{"formula": "Zr segregated at the Σ7 (321)[1̄11] symmetric tilt grain boundary in fcc Rh", "case": "one solute atom per 0.81 nm²", "xc": "r2SCAN", "remark": "not checked against measurements; the host has moments that may be an artifact", "free-surface segregation energy from a substitutional site in bulk Rh (negative if bound) (solute at its most stable site on either fracture surface) [eV]": -0.51}
{"formula": "CF₂ on AlN(0001) carrying F at a 3:4 ratio to the top Al atoms", "case": "coverage 1.00 per nm², reacted: split into C (on Al and N) and 2 × F (on Al), 2 C-F bonds opened", "xc": "RPBE-D3//r²SCAN+rVV10", "remark": "not checked against measurements; the slab has an unscreened polarization field; other products may be lower", "reactive adsorption energy from the gas (negative if exothermic) [eV]": -3.99}
{"formula": "amorphous In-Zn mixed oxide with a molar In-to-Zn ratio of 5:1", "case": "In atom (bonded to 6 O at 2.10 to 2.42 Å), defect-free, quenched sample 3", "xc": "r²SCAN with semicore states", "remark": "such values missed their lab check, which had only other elements; a learned potential made the glass; the sign means little, as η is near 1", "quadrupole coupling C_Q of ¹¹⁵In [MHz]": 120}
{"formula": "RuSi", "sg": "Pm-3m", "case": "K migration by the vacancy mechanism, on Si's site, paired with a vacancy of Si", "xc": "PBEsol on r²SCAN geometries", "remark": "the same calculation in r2SCAN missed its lab check; may not be converged with the cell's size", "activation energy of diffusion at a fixed vacancy concentration [eV]": 2.17}
{"formula": "diamond cubic Si", "case": "In–Co defect pair (In(Si)–Coᵢ), charge 0, spin 1, about C3v symmetry, nucleus: Co with 9 Si at 2.46 to 2.80 Å and 1 In at 2.57 Å, part of the defect and with the most spin", "xc": "r²SCAN on HSE06 geometries", "remark": "not checked against measurements", "quadrupole coupling eQVzz/h of ⁵⁹Co [MHz]": 9.48}
{"formula": "h-BN", "sg": "P63/mmc", "case": "Al on B's site next to a vacancy of N, at the measured lattice, charge +1", "xc": "r2SCAN", "remark": "the vacancy's electrons may be shared out unevenly", "Bader charge of N (mean over 2 atoms 3.0 Å from the defect's centre) [e]": -2.22, "Bader charge of B (mean over 2 atoms 3.3 Å from the defect's centre) [e]": 2.22, "Bader charge of B (one atom 3.4 Å from the defect's centre) [e]": 2.21}
{"formula": "RuCp2 adsorbed on GaAs(100)-(2×2), ending in As dimers with one H each", "case": "coverage 0.78 per nm², intact", "xc": "r²SCAN+rVV10", "remark": "not checked against measurements", "adsorption energy (negative if bound) [eV]": -0.65}
{"formula": "Si₂CN₄", "sg": "No. 41", "case": "Ni interstitial", "xc": "r2SCAN", "remark": "a lower state may be missing", "unpaired electrons (charge +2)": 2, "unpaired electrons (charge +1)": 1, "unpaired electrons (charge 0)": 0.0, "unpaired electrons (charge -1)": 1, "unpaired electrons (charge -2)": 0.0, "unpaired electrons (charge -3)": 1}
{"formula": "diffusion of Hf along the coincidence interface between Cu(111) and Ti-terminated TiN(111)", "case": "matched at 4:3 surface cells, rotated by 30°, TiN strained by -2.4% and -2.4%", "xc": "RPBE", "remark": "the same calculation in r2SCAN missed its lab check; an idealized interface", "energy of the substitutional Hf above the most stable state of Hf there [eV]": 0.00, "energy of the pair of substitutional Hf and a vacancy on Cu sites above the most stable state of Hf there [eV]": 0.42, "energy of the Hf interstitial or interstitialcy above the most stable state of Hf there [eV]": 0.39}
{"formula": "the reaction CH3CHCH2* → CH3CHCH* + H* on Al-terminated Ni2Al3(10-11)", "xc": "harmonic transition-state theory on rev-vdW-DF2", "remark": "this method missed its lab check on barriers", "log10 of the forward rate constant in s⁻¹ (200 °C)": 1.3, "log10 of the forward rate constant in s⁻¹ (300 °C)": 3.4, "log10 of the forward rate constant in s⁻¹ (400 °C)": 5.0, "log10 of the backward rate constant in s⁻¹ (300 °C, per site at unit coverages)": 5.7, "log10 of the reaction probability per collision from the gas (300 °C)": -0.6}
{"formula": "atomic Br adsorbed on Mo(321) precovered with 7.2 Br per nm²", "case": "1.11 nm² cell", "xc": "optB88-vdW//rev-vdW-DF2", "remark": "the same calculation in rev-vdW-DF2 missed its lab check on clean surfaces", "adsorption energy (negative if bound) [eV]": -3.30, "change in adsorption energy from the clean surface (positive if weaker) [eV]": 0.94}
{"formula": "Pt/Al(111) (single adatom, 3% biaxial compression)", "xc": "r²SCAN+rVV10", "energy change on exchange with a surface atom [eV]": -0.949}
{"formula": "m-HfO₂", "case": "hafnium–oxygen divacancy (V(Hf)–V(O)), on the O site with 3 Hf neighbours at a mean 2.08 Å, net spin 1 μB at charge +1 and 0 μB at charge 0", "xc": "DD-r²SCAN", "transition level above valence band (+1/0) [eV]": 1.83, "transition level below conduction band (+1/0) [eV]": 4.75}
{"formula": "low-cristobalite SiO₂(101) (single-silanol coverage: 4.9 nm⁻²)", "case": "band of the rock of CH3 bonded to N (mixed with the antisymmetric N-C stretch of CH3 bonded to N; the 4th highest in wavenumber of 4 such; one mode per cell) at the reacting site after the step O-SiMe3* + SiH(NMe2)3 → O-SiH(NMe2)2* + SiMe3(NMe2) (earlier: SiMe3(NMe2) binds at O-H and loses NMe2 as HNMe2), 1.6 nm² cell", "xc": "PBEsol", "remark": "not checked against measurements; the product may have lower forms", "infrared intensity (per cell, field normal to the surface) [km/mol]": 0.4}
{"formula": "near-interface Si dangling bond with two O and one Si back-bonds at SiO₂ on Si(111)", "case": "1.4 Å into the amorphous SiO2 from interface 1, total charge 0, reaction: Si• + HCl → Si-Cl + H", "xc": "RPBE", "remark": "one path at one site in one model; the released atom ends up bonded, not free; more than one step, with one saddle converged; not checked against measurements", "reverse barrier [eV]": 1.32}
{"formula": "interstitial H in amorphous In-Mg-Zn-O with an In:Mg:Zn atomic ratio of 3:1:2", "case": "mean over sites", "xc": "r²SCAN + transition-state theory", "remark": "a learned potential made the glass; not checked against measurements; in r2SCAN it would probably ionise first at some sites", "log10 of the lowest-barrier hop's rate per second (charge -1, H moves among the metals, at 100 °C)": 3.9, "log10 of the lowest-barrier hop's rate per second (charge -1, H moves among the metals, at 250 °C)": 6.6, "log10 of the lowest-barrier hop's rate per second (charge -1, H moves among the metals, at 400 °C)": 8.2}